First-principles data

At the rev-vdW-DF2 level, MoO(CH3)Cl2(ads) → MoO(CH3)Cl(ads) + Cl(ads) on the Mo(110) surface shows a Mo-Cl bond length in the transition state (breaking bond) of 3.40 Å, a magnitude of the imaginary frequency at the transition state in the rigid-slab approximation of 63 cm⁻¹, a net adsorbate charge at the transition state from Bader analysis of -1.65 e and a zero-point energy correction to the forward activation energy of -0.02 eV. At the rev-vdW-DF2 level, MoCl2(ad) → MoCl(ad) + Cl(ad) on β-Mo2N(001) (Mo/N-terminated) shows a Mo-Cl bond length in the transition state (breaking bond) of 3.13 Å, a magnitude of the imaginary frequency at the transition state in the rigid-slab approximation of 97 cm⁻¹, a net adsorbate charge at the transition state from Bader analysis of -0.79 e and a zero-point energy correction to the forward activation energy of -0.02 eV.